Within SevenNet-0 (machine-learned potential), Ta2NbCrN4 in P3m1 (-2.25% biaxial strain in the (11-20) plane) (remark: doubtful: it relaxed to a cell whose proportions differ from the given one's by over 8%) is found to have a strain energy per atom of 7.993 meV atom⁻¹ and a mean in-plane normal stress in the tension-positive convention of -4.310 GPa.
Within MACE-MPA-0 (machine-learned potential), ordered Sn₀.₅Si₀.₅C in No. 156 (-0.75% (0001) biaxial strain) is found to have a strain energy per atom of 1.564 meV atom⁻¹ and a mean in-plane normal stress in the tension-positive convention of -2.465 GPa.
Within PET-OMat-S (machine-learned potential), Pt₃Pd₃GeSi₂ in No. 38 (-2.4% (001) biaxial strain) is found to have a strain energy per atom of 4.524 meV atom⁻¹ and a mean in-plane normal stress in the tension-positive convention of -2.150 GPa.
MgZn₅O₆ in No. 21 (uniaxial [001] strain of -3%) was studied in rigid-ion Morse (force field), where its strain energy per atom equals 1.200 meV atom⁻¹ and its σ (uniaxial, tension positive) equals -0.993 GPa.
Within GFN1-xTB (tight binding), ordered Sn₀.₃₇₅Si₀.₆₂₅ in No. 215 (+2.4% strain along the [111] axis, no transverse cell relaxation) is found to have a strain energy per atom of 5.319 meV atom⁻¹ and a σ (uniaxial, tension positive) of 2.761 GPa.
Within GFN1-xTB (tight binding), ordered Ge₀.₇₅Si₀.₂₅ in No. 156 (uniaxial [11̄00] strain of +1.2%) is found to have a strain energy per atom of 1.108 meV atom⁻¹ and a σ (uniaxial, tension positive) of 1.225 GPa.
Within PBEsol, ordered InSb₀.₂₅P₀.₇₅ in No. 215 ((001) plane strained biaxially by +4.5%, remaining dimensions unchanged) is found to have a strain energy per atom of 40.66 meV atom⁻¹ and a mean in-plane normal stress in the tension-positive convention of 4.751 GPa.
Fe₃Co₄Ni₅ in No. 25 ([001], [010] shear strain component = +3.6%) was studied in SevenNet-l3i5 (machine-learned potential), where its strain energy per atom equals 6.238 meV atom⁻¹ and its shearing stress (τ) equals 5.073 GPa.
Within SevenNet-0 (machine-learned potential), tetragonal barium titanium oxide in No. 99 (-3% strain along the [001] axis, no transverse cell relaxation) is found to have a strain energy per atom of 3.343 meV atom⁻¹ and a σ (uniaxial, tension positive) of -2.761 GPa.
Y₂Zn₁₇ in No. 166 (uniaxial [0001] strain of -1.2%) was studied in PET-OMat-S (machine-learned potential), where its strain energy per atom equals 0.952 meV atom⁻¹ and its σ (uniaxial, tension positive) equals -1.595 GPa.
CdZnSeTe in No. 160 (uniaxial [11̄00] strain of +1.5%) was studied in PBEsol, where its strain energy per atom equals 0.980 meV atom⁻¹ and its σ (uniaxial, tension positive) equals 0.834 GPa.
Zn₂SnGeO₆ in No. 146 ((0001) plane strained biaxially by +3%, remaining dimensions unchanged) was studied in PBE (remark: doubtful), where its strain energy per atom equals 26.01 meV atom⁻¹.
Sc₂GaY₂N₅ in No. 139 (uniaxial [100] strain of -0.5%) was studied in LAK, where its strain energy per atom equals 0.314 meV atom⁻¹ and its σ (uniaxial, tension positive) equals -1.526 GPa.
Within MACE-MPA-0 (machine-learned potential), Zr₂WSiO₈ in No. 160 (uniaxial [0001] strain of +1.5%) is found to have a strain energy per atom of 0.860 meV atom⁻¹ and a σ (uniaxial, tension positive) of 0.710 GPa.
Within PET-OMat-S (machine-learned potential), Co9PtNi2 in P4/mmm (+3% biaxial strain in the (001) plane) is found to have a strain energy per atom of 12.68 meV atom⁻¹ and a mean in-plane normal stress in the tension-positive convention of 5.626 GPa.
Within PET-MAD-S 1.6+D3(BJ) (machine-learned potential), O1-nickel(IV) oxide (+0.5% (0001) biaxial strain) is found to have a strain energy per atom of 0.725 meV atom⁻¹ and a mean in-plane normal stress in the tension-positive convention of 2.216 GPa.